crystal	system	theory	remark	interatomic Ir-F distance in the activated complex (bond made by the reaction) [angstrom]	Ir-F separation at the saddle point (bond broken in the reaction) [angstrom]	lower limit of the imaginary vibrational frequency at the transition state [cm⁻¹]
Ir(111) with 1.0 F per nm² on its terrace	etch step *IrF4 + *F → IrF5(g) (the Ir is an adatom, and takes F from the terrace), 1.02 nm² cell	r2SCAN+rVV10	other bonds change too	2.53	1.98	179